Simulation summary

Zr<sub>2</sub>GaN (space group P6<sub>3</sub>/mmc, no. 194) by HSE06 → computed band gap 0.00 eV